Simulation summary

Hf substituting for Zr in Ca4Zr3TaN8 in R-3m (1 in 6) was studied in DFT-r2SCAN, where its density of states within about 0.4 eV of the Fermi level equals 0.129 states/eV per atom.

The (010) surface of MgCdSSe in Pm (18.7 Å film) was studied in SevenNet-l3i5 (machine-learned potential), where its surface energy equals 0.41 J/m².

Ba4Bi2S in C2/m was studied in DFT-HSE06, where its volume equals 41.4 Å³ per atom.

Experiment gives ZnTe (F-43m) a band gap of 2.26 eV (bulk). Within evGW0@r2SCAN, ZnTe in P-1 is found to have a theoretical band gap of 2.41 eV.

Within r2SCAN+SOC, the (11-20) ScAu2AgGa2 surface in P-3m1 (6.7 Å film) is found to have a work function of 4.61 eV.

The (110) surface of FePt5 in P4/mmm (3.9 Å film) was studied in DFT-PBEsol, where its mean distance to the nearest neighbour equals 2.625 Å, its distance between the film's outermost nuclei equals 1.898 Å and its shortest distance between two atoms equals 2.546 Å.

the (1 0 1) CaPd4Sn2 surface in I4/mcm (14.5 Å film) was studied in DFT-HSE06, where its density of states within about 0.2 eV of the Fermi level equals 0.293 states/eV per atom.

Within DFT-PBEsol, the (0001) hexagonal LaBr3 surface (6.7 Å film) is found to have a surface energy of 0.37 J/m².